DFT results

Compound & Case & Method & Remark & Result \\
\hline
a-TiO2 with a surface OH coverage of 4.1 per nm² & tetrakis(dimethylamido)hafnium adsorbed on a full inhibitor layer of (dimethylamino)trimethylsilane (bound by SiMe3(NMe2) + H* → SiC3H9* + C2H7N; 3.4 per nm²), in-plane cell area 1.46 nm², pressure of the gas 10 Pa & transition-state theory on rev-vdW-DF2//r2SCAN+rVV10 & not checked against measurements; one patch of a glass that a learned potential made; with estimated vibrations & common logarithm of the fraction of sites occupied by the intact molecule at equilibrium at 250 °C, disregarding reactions -10.6 \\
amorphous Al2O3 with 7.2 OH per nm² & tris(dimethylamino)(methyl)silane adsorbed, 1.11 nm² cell, gas at 10 Pa & transition-state theory on HSE06-D3(BJ)//r2SCAN+rVV10 & not checked against measurements; one patch of a glass that a learned potential made; the slab has a lower form & common logarithm of the fraction of sites occupied by the intact molecule at equilibrium at 250 °C, disregarding reactions -8.2 \\
amorphous SiO2 with 4.1 OH per nm² & tricarbonyl(trimethylenemethane)ruthenium adsorbed on a full inhibitor layer of 1,3-dimethylimidazol-2-ylidene (bound by IMe + H* → C5H9N2*; 0.7 per nm²), 1.45 nm² cell, gas at 10 Pa & transition-state theory on ωB97M-V//r2SCAN+rVV10 & not checked against measurements; one patch of a glass that a learned potential made; the slab has a lower form; with estimated vibrations & common logarithm of the fraction of sites occupied by the intact molecule at equilibrium at 250 °C, disregarding reactions -7.3 \\
clean (111) surface of copper & bis(ethylcyclopentadienyl)ruthenium adsorbed on a full inhibitor layer of acetylacetone (enol) (bound by Hacac → C5H7O2* + ½ H2; 2.7 per nm²), less one molecule per cell,, in-plane cell area 1.48 nm², pressure of the gas 10 Pa & transition-state theory on r2SCAN+rVV10 & not checked against measurements; the inhibitors move aside, over an unknown barrier; with estimated vibrations & common logarithm of the fraction of sites occupied by the intact molecule at equilibrium at 250 °C, disregarding reactions -5.2 \\
hydroxylated ZrO2(-111) in the monoclinic phase, with 4.5 bridging OH/nm² & tricarbonyl(trimethylenemethane)ruthenium adsorbed, in-plane cell area 1.33 nm², pressure of the gas 10 Pa & transition-state theory on ωB97M-V//r2SCAN+rVV10 & not checked against measurements & common logarithm of the fraction of sites occupied by the intact molecule at equilibrium at 250 °C, disregarding reactions -6.4 \\
a-HfO2 with a surface OH coverage of 6.7 per nm² & tetrakis(ethylmethylamido)hafnium adsorbed on a full inhibitor layer of acetylacetone (enol) (bound by Hacac + OH* → C5H7O2* + H2O; 3.3 per nm²), less one molecule per cell,, in-plane cell area 1.19 nm², pressure of the gas 10 Pa & transition-state theory on optB88-vdW//r2SCAN+rVV10 & not checked against measurements; crowded by its periodic images; one patch of a glass that a learned potential made; with estimated vibrations & common logarithm of the fraction of sites occupied by the intact molecule at equilibrium at 250 °C, disregarding reactions -4.7 \\
amorphous Si3N4 with 4.3 NH2 and 4.3 NH per 100 Å² of surface & hexafluoroacetylacetone (enol) adsorbed, in-plane cell area 1.16 nm², pressure of the gas 10 Pa & transition-state theory on ωB97M-V//r2SCAN+rVV10 & not checked against measurements; one patch of a glass that a learned potential made; the slab has a lower form & common logarithm of the fraction of sites occupied by the intact molecule at equilibrium at 250 °C, disregarding reactions -6.5 \\
clean (0001) surface of ruthenium & (cyclopentadienyl)tris(dimethylamido)hafnium adsorbed on a full inhibitor layer of 1,3-dimethylimidazol-2-ylidene (bound by IMe → C5H7N2* + ½ H2; 3.8 per nm²), less one molecule per cell,, in-plane cell area 1.57 nm², pressure of the gas 10 Pa & transition-state theory on optB88-vdW//r2SCAN+rVV10 & not checked against measurements; with estimated vibrations & common logarithm of the fraction of sites occupied by the intact molecule at equilibrium at 250 °C, disregarding reactions -3.5 \\
(110)-oriented silicon terminated with one hydrogen per topmost surface atom & SnCl4 adsorbed, in-plane cell area 1.25 nm², pressure of the gas 10 Pa & transition-state theory on r2SCAN+rVV10 & not checked against measurements & common logarithm of the fraction of sites occupied by the intact molecule at equilibrium at 250 °C, disregarding reactions -9.6 \\
clean (110) surface of tungsten & bis(diethylamino)silane adsorbed on a full inhibitor layer of (dimethylamino)trimethylsilane (bound by SiMe3(NMe2) → SiC5H14N* + ½ H2; 2.0 per nm²), in-plane cell area 1.48 nm², pressure of the gas 10 Pa & transition-state theory on rev-vdW-DF2//r2SCAN+rVV10 & not checked against measurements; it binds more strongly between the inhibitors; rates may be too high at low temperature; with estimated vibrations & common logarithm of the fraction of sites occupied by the intact molecule at equilibrium at 250 °C, disregarding reactions -10.3 \\
clean (110) surface of molybdenum & tricarbonyl(trimethylenemethane)ruthenium adsorbed on a full inhibitor layer of acetylacetone (enol) (bound by Hacac → C5H7O2* + ½ H2; 3.3 per nm²), less one molecule per cell,, in-plane cell area 1.54 nm², pressure of the gas 10 Pa & transition-state theory on rev-vdW-DF2//r2SCAN+rVV10 & not checked against measurements; it binds more strongly between the inhibitors; rates may be too high at low temperature; with estimated vibrations & common logarithm of the fraction of sites occupied by the intact molecule at equilibrium at 250 °C, disregarding reactions -9.7 \\
bare C54 TiSi2(001) surface & HfCl4 adsorbed on a full inhibitor layer of pyridine (bound by pyridine → C5H4N* + H*; 3.8 per nm²), less one molecule per cell,, in-plane cell area 1.57 nm², pressure of the gas 10 Pa & transition-state theory on r2SCAN+rVV10 & not checked against measurements; the slab has a lower form; with estimated vibrations & common logarithm of the fraction of sites occupied by the intact molecule at equilibrium at 250 °C, disregarding reactions -5.2 \\
bare TiN(100) & MoCl5 adsorbed on a full inhibitor layer of 1-hexyne (bound by BuCCH → C6H9* + ½ H2; 5.6 per nm²), less one molecule per cell,, 1.78 nm² cell, gas at 10 Pa & transition-state theory on r2SCAN+rVV10 & not checked against measurements; the adsorbed precursor is ionized, so this holds only at about one per cell; with estimated vibrations & common logarithm of the fraction of sites occupied by the intact molecule at equilibrium at 400 °C, disregarding reactions -1.2 \\
a-Ta2O5 with a surface OH coverage of 4.7 per nm² & tetrakis(dimethylamido)hafnium adsorbed on a full inhibitor layer of butylphosphonic acid (bound by BuPO3H2 + OH* → PC4H10O3* + H2O; 4.7 per nm²), in-plane cell area 1.27 nm², pressure of the gas 10 Pa & transition-state theory on ωB97M-V//r2SCAN+rVV10 & not checked against measurements; one patch of a glass that a learned potential made; the slab has a lower form; with estimated vibrations & common logarithm of the fraction of sites occupied by the intact molecule at equilibrium at 250 °C, disregarding reactions -8.1 \\
amorphous RuO2 film on Ru(0001) bearing 3.8 OH/nm² (model of the native oxide on Ru) & bis(dimethylamino)dimethylsilane adsorbed, in-plane cell area 1.57 nm², pressure of the gas 10 Pa & transition-state theory on rev-vdW-DF2//r2SCAN+rVV10 & not checked against measurements; includes a change of the surface's moments; includes a rearrangement of the surface; its electronic state is in doubt; one patch of a glass that a learned potential made & common logarithm of the fraction of sites occupied by the intact molecule at equilibrium at 250 °C, disregarding reactions -4.7 \\
wurtzite-type CoO(0001) surface with a bridging OH coverage of 5.7 nm⁻² (model of the native oxide of Co) & H2 adsorbed on a full inhibitor layer of acetylacetone (enol) (bound by Hacac + OH* → C5H7O2* + H2O; 2.8 per nm²), in-plane cell area 1.40 nm², pressure of the gas 10 Pa & transition-state theory on optB88-vdW//r2SCAN+rVV10 & r2SCAN+rVV10 missed its lab check on layers' densities and losses; this method nearly closes the oxide's gap & common logarithm of the fraction of sites occupied by the intact molecule at equilibrium at 250 °C, disregarding reactions -7.8 \\
amorphous MoO3 with 4.1 × 10¹⁴ OH/cm² (model of Mo native oxide) & MoCl5 adsorbed on a full inhibitor layer of 3-hexyne (bound by hexyne + H* → C6H11*; 2.7 per nm²), less one molecule per cell,, in-plane cell area 1.46 nm², pressure of the gas 10 Pa & transition-state theory on optB88-vdW//r2SCAN+rVV10 & not checked against measurements; one patch of a glass that a learned potential made; with estimated vibrations & common logarithm of the fraction of sites occupied by the intact molecule at equilibrium at 400 °C, disregarding reactions -7.4 \\